First-principles data

a N_3≡Ge configuration, Ge substituting for the dangling-bond Ga, near the interface of SiO2 on the polar Al0.25Ga0.75N faces (0.6 Å into the Al0.25Ga0.75N from interface 1, the metal face, (0001), of Al0.25Ga0.75N against SiO2) was studied in HSE06 (remark: one site in one model; includes a wider rearrangement of the stack; this method missed its lab check), where its E_t − E_v (+2/+1), Al0.25Ga0.75N equals 1.29 eV and its E_t − E_v (+1/0), Al0.25Ga0.75N equals 1.80 eV. an N dangling bond (backed by two Si and one Ga) with added H near the interface of Si3N4 on the polar faces of Al0.25Ga0.75N (1.1 Å into the amorphous Si3N4 from interface 1, the metal face, (0001), of Al0.25Ga0.75N against Si3N4) was studied in HISS (remark: one site in one model; a metastable level in HSE06; a lower structure may be missing; the carrier is trapped on other atoms nearby; the same calculation in HSE06 missed its lab check), where its E_t − E_v (+1/0), Al0.25Ga0.75N equals 1.11 eV. vacant Al site near the boundary between Al2O3 and Al0.25Ga0.75N(0001) (3.4 Å into the Al0.25Ga0.75N from interface 1, the Ga face, (0001), of Al0.25Ga0.75N against Al2O3, at a site bonded to 4 N) was studied in HISS (remark: one site in one model; a metastable level in HSE06; the defect moves or rebonds away from this site; the same calculation in HSE06 missed its lab check), where its E_t − E_v (+3/+2), Al0.25Ga0.75N equals 1.16 eV.